compound & symmetry & method & remark & result \\
\hline
NbRu3Si2 & P4/mmm & rev-vdW-DF2 & doubtful & DOS within ~0.4 eV of E$_{F}$ 0.557 states/eV per atom \\
TiCo8 & C2/m & mBEEF & doubtful & DOS within ~0.4 eV of E$_{F}$ 0.625 states/eV per atom; electron spin polarization in an energy window around E$_{F}$ -55.46 %; maximum spin magnetic moment on a single atom 1.688 μB \\
NaMnO$_{4}$ (sodium permanganate) & No. 14 & HSE06 & - & E$_{f}$ -1.0 eV atom⁻¹ \\
Hf$_{2}$NiCu$_{3}$Ga$_{2}$ & No. 156 & HSEsol & - & theoretical band gap 0.0 eV \\